Calculations on EuPdGe3 [I4mm] with PBEsol yield a ρ of 8.090 g/cm3, a mean nearest-neighbor separation of 2.610 Å, an a of 4.428 Å, a length of lattice vector c of 9.972 Å and an average of the 5 shortest interatomic distances from the Pd site of 2.461 Å. Experiment gives EuPdGe3 (I4mm) a = 4.446, c = 10.153 Å (BaNiSi3 type).

With PBEsol, we obtain for KNa2POS3 [Cm] ((001) biaxial strain, ε = +4.5%) a calculated bandgap of 3.03 eV.

With PBEsol, we obtain for wurtzite-stannite Cu2CdSiSe4 (strained +4.5% in shear between [100] and [001]) (remark: without LO-TO splitting) a maximum zone-center phonon frequency (no LO-TO splitting) of 406 cm⁻¹.

Calculations on 2H-YCuO2 [P63/mmc] ((0001) biaxial strain, ε = +1%) with TM yield a total energy per atom referenced to zero strain of 1.313 meV/atom and a direction-averaged in-plane stress σ_ip (positive for tension) of 1.739 GPa.

Calculations on Ti3Ga2 [R-3m] with PET-OMat-S (machine-learned potential) (remark: without LO-TO splitting) yield a maximum zone-center phonon frequency (no LO-TO splitting) of 262 cm⁻¹.

Calculations on TlMgInI2Br4 [C2] with r2SCAN yield a hole effective mass (harmonic mean over directions) of 0.918 m0.

With AM05, we obtain for Y2S2Se [Immm] (strained +2.25% in shear between [010] and [100]) a calculated bandgap of 1.81 eV.

Calculations on LiHSe [Cc] (uniaxially strained by -0.8% along [001]) with PET-OMat-S (machine-learned potential) yield a total energy per atom referenced to zero strain of 0.052 meV/atom and a uniaxial stress σ (positive in tension) of -0.188 GPa.

With PET-OMat-S (machine-learned potential), we obtain for In3Al4P7 [R3m] a lowest optical phonon frequency at Γ (imaginary shown as negative) of 36.96 cm⁻¹.

Calculations on WO3 [P-421m] with B3LYP yield a calculated E_g (direct) of 2.881 eV. When WO3 (P21/c) is measured, the smallest direct gap is 3.5 eV (direct optical gap, photoelectrochemical).

Calculations on Ti2NbAl3 [P-6m2] with PBEsol yield a bulk modulus B of 122 GPa.

With PBEsol, we obtain for NaAgCdGeO4 [I-4] a hole effective mass (harmonic mean over directions) of 3.143 m0, a shear modulus (VRH average) of 16.06 GPa, a Young's modulus E in the Hill approximation of 45.34 GPa, an elastic constant C11 of 104.0 GPa and an elastic constant C12 of 88.65 GPa.

With PBEsol, we obtain for La3Y3Zn3AlGa2 [Imm2] (remark: without LO-TO splitting) a maximum zone-center phonon frequency (no LO-TO splitting) of 231 cm⁻¹.

Calculations on KZnHgGaSe4 [I-4] with MACE-MPA-0 (machine-learned potential) yield a volume per atom of 29.8 Å³/atom.

Calculations on Ba2SrCa [P4mm] with PBEsol yield a bulk modulus B of 11 GPa.

Calculations on CdZn2SSe2 [I-4m2] with PBEsol yield an electron effective mass m* of 0.10 m0.

With r2SCAN, we obtain for MgPtAgIn [F-43m] (lattice fixed to that of MgPtCuIn) (remark: without LO-TO splitting) a maximum zone-center phonon frequency (no LO-TO splitting) of 269 cm⁻¹.

With BEEF-vdW, we obtain for NiSi [Pmmn] (strained +4.5% in shear between [010] and [100]) a density of states within about 0.2 eV of the Fermi energy of 0.305 states/eV per atom, a Fermi velocity averaged over the Fermi surface of 5.633 10⁵ m/s, a total energy per atom referenced to zero strain of 8.853 meV/atom and a shear stress τ of 5.363 GPa.

With r2SCAN, we obtain for PbHgTe2 [Pmn21] (under 1 GPa pressure) a ρ of 8.372 g/cm3, a mean nearest-neighbor separation of 2.917 Å and an average of the 4 shortest interatomic distances from the Pb site of 3.173 Å.

With r2SCAN, we obtain for CsGeSbCl6 [P312] a calculated E_g (direct) of 3.408 eV.

With HSE06, we obtain for LaRhNiGa2 [I-4m2] a volume per atom of 18.2 Å³/atom.

With HSE06, we obtain for In7PAs6 [R3m] a calculated E_g (direct) of 0.474 eV.

With PBEsol, we obtain for Sc3CuO6 [P-1] ((010) biaxial strain, ε = -1.5%) a lowest optical phonon frequency at Γ (imaginary shown as negative) of 141.9 cm⁻¹.

Calculations on HfTiPd2Cu2Al2 [P-4m2] with PET-MAD-S 1.6 (machine-learned potential) yield a lowest optical phonon frequency at Γ (imaginary shown as negative) of 38.04 cm⁻¹.